DFT results

rev-vdW-DF2 predicts that Zr-site Sc in Hf₂ZrS₂Se₄ (P3m1) (1 in 4) has a substitutional energy of 0.14 eV.
HSE06 gives the (001) surface of PaCl4 (I41/amd) (13.1 Å film) an electron affinity (EA) of 4.02 eV.
r²SCAN gives a PdNiSn₄(101) slab (P4/mmm) (7.3 Å film) a mean nearest-neighbour (NN) spacing of 2.687 Å, a film thickness t from the outermost nuclear positions of 5.572 Å and a minimum interatomic distance of 2.619 Å.
PBEsol gives a neutral missing Si atom in ZrPd₂Si₂ (I4/mmm) (25-atom cell) a D(E) averaged from about 0.4 eV below to about 0.4 eV above E_F of 0.544 states/eV per atom.
HSE12s gives a potassium nitrite(001) slab (P2₁/c) (10.1 Å film) a calculated VBM–CBM gap of 4.85 eV.
PBEsol predicts that Sc₄Ni₂GaGe₄ (C2/m) has a lattice constant a of 14.42 Å, a unit-cell parameter b of 3.971 Å, a lattice parameter c of 6.594 Å, a crystallographic density D_x of 6.072 g/cc, a mean nearest-neighbour (NN) spacing of 2.517 Å and an angle β between the conventional lattice vectors a and c of 107.7 degrees.
r²SCAN+D3(BJ)-ATM predicts that a neutral P vacancy (site 2 of 5) in TaNb5AsP5 (P1) (48-atom cell, from the pure elements) has a formation energy E_f of 4.56 eV.
r²SCAN+D3(BJ)-ATM gives a neutral Pt-on-Ru antisite (next to 5 Pt and 7 Ru) in Ru₅Pt₃ (Cmm2) (32-atom cell, Ru-rich) a formation energy E_f of -0.25 eV.